Calculated properties

Task: estimate the DD-PBE0 on HSE06 geometries result for a Ti–Ba defect pair (TiHf–BaHf) in monoclinic hafnia (space group P21/c) (charge -1, spin 1/2, about C1 symmetry, nucleus: Hf with 7 O at 2.04 to 2.20 Å, 2.15 Å from the atom with the most spin) (remark: this charge is never the stable one).
Answer: N↑ − N↓ in the atom's Voronoi cell -0.007 electrons

Q: What does PBEsol on HSE06 geometries give for a F–B defect pair (FC–BSi) in 4H-silicon carbide (4H polytype, charge +1, spin 1/2, on the hexagonal site of Si and the quasi-cubic site of C, about C1 symmetry, nucleus: Si with 4 C at 1.88 to 1.89 Å, 2.89 Å from the atom with the most spin) (remark: this charge is never the stable one)?
A: The N↑ − N↓ in the atom's Voronoi cell is 0.022 electrons.